First-principles data

monoclinic MgSnGe2N4 [No. 8], 10 GPa by r²SCAN → d_max from Mg to its first coordination shell 2.111 Å, ΔV/V0 -7.492 %
Mg2CdCaSe4 [Cm], +3% biaxial strain in the (001) plane by r²SCAN → d_max from Mg to its first coordination shell 2.677 Å, lattice strain Δd/d0 of the (001) planes -3.901 %
orthorhombic Li3Mg3Ag2 [No. 38], under biaxial strain of -1% in the (001) plane by PBEsol → d_max from Mg to its first coordination shell 3.088 Å, lattice strain Δd/d0 of the (001) planes 0.988 %
orthorhombic MgZnGeO4 [No. 24], uniaxially strained by -1.2% along [010] by PBE → d_max from Mg to its first coordination shell 1.985 Å, ⟨ε⊥⟩ 0.424 %
monoclinic NaMgBO3 [No. 15], uniaxially strained by +1% along [100] by PBE → d_max from Mg to its first coordination shell 2.137 Å, ⟨ε⊥⟩ -0.136 %
monoclinic MgAl [No. 10], uniaxially strained by +1% along [001] by PBEsol → d_max from Mg to its first coordination shell 3.511 Å, ⟨ε⊥⟩ -0.255 %
MgPd3 [Cmmm] by PBE → d_max from Mg to its first coordination shell 2.948 Å
orthorhombic MgZn2O3 [No. 44], under biaxial strain of +1% in the (001) plane by PBE → d_max from Mg to its first coordination shell 1.991 Å, lattice strain Δd/d0 of the (001) planes -1.508 %
monoclinic ordered Mg0.5Hg0.5Te5 [No. 12], 2 GPa by PBEsol → d_max from Mg to its first coordination shell 2.934 Å, ΔV/V0 -6.086 %
monoclinic ordered Mg0.25Zn0.75O [No. 8], uniaxially strained by +0.5% along [001] by PBEsol → d_max from Mg to its first coordination shell 1.978 Å, ⟨ε⊥⟩ -0.183 %
MgAg2 [Cmcm], at 12 GPa by PBEsol → d_max from Mg to its first coordination shell 2.952 Å, ΔV/V0 -10.04 %
Mg2SiGeN4 [Pc], +1.5% biaxial strain in the (010) plane by PBEsol → d_max from Mg to its first coordination shell 2.138 Å, lattice strain Δd/d0 of the (010) planes -1.071 %
monoclinic ordered Mg0.5Cd0.25Zn0.25O [No. 6], under biaxial strain of +1% in the (001) plane by PBEsol → d_max from Mg to its first coordination shell 2.018 Å, lattice strain Δd/d0 of the (001) planes -1.097 %
orthorhombic MgPb [No. 51] by PBEsol → d_max from Mg to its first coordination shell 3.799 Å
monoclinic Mg2GeO2S2 [No. 8], under biaxial strain of +1.2% in the (001) plane by PBEsol → d_max from Mg to its first coordination shell 2.584 Å, lattice strain Δd/d0 of the (001) planes -0.422 %
monoclinic MgMnZnN3 [No. 9], under biaxial strain of +1.2% in the (100) plane by PBE → d_max from Mg to its first coordination shell 2.132 Å, lattice strain Δd/d0 of the (100) planes -0.954 %
orthorhombic MgZnCu [No. 74], uniaxially strained by +1.2% along [100] by LDA → d_max from Mg to its first coordination shell 3.048 Å
monoclinic Mg5ZnO6 [No. 12], under biaxial strain of +1.2% in the (001) plane by PBEsol → d_max from Mg to its first coordination shell 2.136 Å, lattice strain Δd/d0 of the (001) planes -0.803 %
modified spinel magnesium orthosilicate, uniaxially strained by -0.5% along [001] by PBEsol → d_max from Mg to its first coordination shell 2.124 Å, ⟨ε⊥⟩ 0.115 %
CaMgF4 [Cmc21], at 8 GPa by PBE → d_max from Mg to its first coordination shell 2.015 Å, ΔV/V0 -9.422 %
orthorhombic ordered Na2MgSe0.5S1.5 [No. 42], uniaxially strained by +1.5% along [010] by PBEsol → d_max from Mg to its first coordination shell 2.704 Å, ⟨ε⊥⟩ -0.468 %
MgCo2O4 [Pmmn], -3.6% biaxial strain in the (100) plane by r²SCAN → d_max from Mg to its first coordination shell 2.130 Å, lattice strain Δd/d0 of the (100) planes 1.965 %
MgCdZn2O4 [Pm], +2.4% uniaxial strain along [010] by PBE → d_max from Mg to its first coordination shell 2.037 Å, ⟨ε⊥⟩ -0.832 %
monoclinic ordered Mg0.5Zn0.5S0.25Te0.75 [No. 6], under biaxial strain of +0.8% in the (001) plane by PBEsol → d_max from Mg to its first coordination shell 2.760 Å, lattice strain Δd/d0 of the (001) planes -0.542 %
triclinic MgH2MoO5 [No. 2], uniaxially strained by -1% along [001] by PBE → d_max from Mg to its first coordination shell 2.146 Å, ⟨ε⊥⟩ 0.190 %
alpha-magnesium sulfate, under biaxial strain of -0.5% in the (001) plane by r²SCAN → d_max from Mg to its first coordination shell 2.129 Å, lattice strain Δd/d0 of the (001) planes 0.370 %
MgW [Cmmm], -1.5% biaxial strain in the (001) plane by PBEsol → d_max from Mg to its first coordination shell 3.294 Å, lattice strain Δd/d0 of the (001) planes 0.648 %
orthorhombic MgSiN2 [Pna21], -2% uniaxial strain along [100] by PBE → d_max from Mg to its first coordination shell 2.131 Å, ⟨ε⊥⟩ 0.519 %
orthorhombic ordered Mg0.5Cd0.5WO3 [No. 31], under biaxial strain of -2.4% in the (010) plane by PBEsol → d_max from Mg to its first coordination shell 2.486 Å, lattice strain Δd/d0 of the (010) planes 2.739 %
orthorhombic Mg3PAs [No. 67] by PBEsol → d_max from Mg to its first coordination shell 2.678 Å
MgSiO3 [Cm], -1.5% biaxial strain in the (100) plane by PBEsol → d_max from Mg to its first coordination shell 2.273 Å, lattice strain Δd/d0 of the (100) planes 4.662 %
Mg2Zn3O5 [Imm2], +3% biaxial strain in the (010) plane by r²SCAN → d_max from Mg to its first coordination shell 1.998 Å, lattice strain Δd/d0 of the (010) planes -2.396 %